clean amorphous Al2O3 surface, surface O atom (bonded to 3 Al; 3.2 Å below the adsorbate-free surface's top heavy atom) beside reacted EtOH (split into C2H5O (on Al) and H (on O)), coverage 0.90 per nm² by HSE06 ΔSCF on r2SCAN+rVV10 geometries (remark: one small patch, and a learned potential made the glass; other products may be lower) -> O 1s core-level binding energy (CLBE, from the surface's pre-adsorption vacuum level, aligned to one measured peak) 537.02 eV, O 1s core-level shift with respect to the substrate line 0.19 eV
bare m-HfO2(001) surface, surface O atom (bonded to 2 Hf, and to Hf of the adsorbate; 0.1 Å above the adsorbate-free surface's top heavy atom; one of 2 alike) beside intact adsorbed HfCp(NMe2)3, coverage 0.95 per nm² by HSE06 ΔSCF on r2SCAN+rVV10 geometries (remark: its lab check passed, but had no case like this; the surface is metastable, as it has a lower form; partly dissociated, with a bond stretched by over 18%; a bond of the surface opens) -> O 1s core-level binding energy (CLBE, from the surface's pre-adsorption vacuum level, aligned to one measured peak) 535.12 eV, O 1s core-level shift with respect to the substrate line -0.93 eV
α-cristobalite SiO2(101) with 4.9 single silanols per nm², O atom (in C2H7O3Si; bonded to O and Si) of the adsorbed product of the step O-SiHMe2* + O3 → O-SiMe2(OOOH)* (earlier: SiH2Me2 binds at O-H and loses H as H2), coverage 0.61 per nm² by HSE06 ΔSCF on r2SCAN+rVV10 geometries (remark: its lab check passed, but had no case like this; the product may have lower forms) -> O 1s core-level binding energy (CLBE, from the surface's pre-adsorption vacuum level, aligned to one measured peak) 538.56 eV, O 1s core-level shift with respect to the substrate line 0.61 eV
monoclinic ZrO2(001) hydroxylated to 7.5 bridged OH groups/nm², surface O atom (bonded to 2 Zr, and to Al of the adsorbate; 0.6 Å below the adsorbate-free surface's top heavy atom) beside the adsorbed product of the step O-H* + AlCl3 → O-AlCl2* + HCl, coverage 0.93 per nm² by HSE06 ΔSCF on r2SCAN+rVV10 geometries (remark: its lab check passed, but had no case like this; the product may have lower forms) -> O 1s core-level binding energy (CLBE, from the surface's pre-adsorption vacuum level, aligned to one measured peak) 535.08 eV, O 1s core-level shift with respect to the substrate line 0.03 eV
hydroxylated (0001) slab of wurtzite ZnO (bridging OH: 5.6 nm⁻²), O atom (in C2H7O3Sn; bonded to C and Sn, and to Zn of the surface) of the adsorbed product of the step O-Sn(OMe)3* + H2O → O-Sn(OH)(OMe)2* + MeOH (earlier: Sn(OMe)4 monomer binds at O-H and loses OMe as MeOH), coverage 0.92 per nm² by PBEsol ΔSCF on r2SCAN+rVV10 geometries (remark: its lab check passed, but had no case like this; the slab has an unscreened polarization field; the slab's own field lowers the top's lines by roughly 0.2 eV against the substrate's; the product may have lower forms) -> O 1s core-level binding energy (CLBE, from the surface's pre-adsorption vacuum level, aligned to one measured peak) 534.96 eV, O 1s core-level shift with respect to the substrate line 1.44 eV